Calculated properties

Compound, Case, Functional, Remark, Core-level Zn 2p binding-energy shift (relative to its element's mean in the defect-free film) [eV]
amorphous InGaZnO4 (cooled at 3 K/ps), "Zn atom (neighbours O at 1.91, 2.09 and 2.09 Å; H at 1.60 Å; nearest metal Ga at 2.82 Å; 1.6 Å from the defect) at an O vacancy holding one H (charge -1; as H on metal; the missing O was bonded to 2 In and 1 Zn; nearest metals In at 1.8 Å, In at 1.8 Å, Zn at 2.0 Å, Ga at 3.0 Å and Ga at 3.4 Å)", LAK ΔSCF on r2SCAN geometries, "not checked against measurements; a learned potential made the glass; metals trap two of the electrons, and in HSE06 such forms are almost never as stable as charge +1; without the cell's charged background, about 0.2 eV higher per unit of positive charge", 0.29